Simulation summary

- tetragonal GaZnMgAgS4 [I-4, no. 82]: SevenNet-0 (machine-learned potential) Voigt–Reuss–Hill shear modulus 20.43 GPa, Hill Young's modulus E_H 54.89 GPa, highest Gamma-point phonon wavenumber of the calculated cell 312.9 cm⁻¹, ΔE_mix vs. I-42m AgZn2GaS4 and I-42m AgMg2GaS4 -0.015 meV atom⁻¹, Poisson's ratio from the Hill-averaged bulk and shear moduli 0.344, speed of sound (longitudinal, polycrystalline) 4.782 km s⁻¹
- BC8 Si, biaxial ε_∥ = -2.4%, (001) plane: WC energy relative to the unstrained structure 12.94 meV atom⁻¹, mean in-plane stress σ_∥ (positive = tensile) -5.036 GPa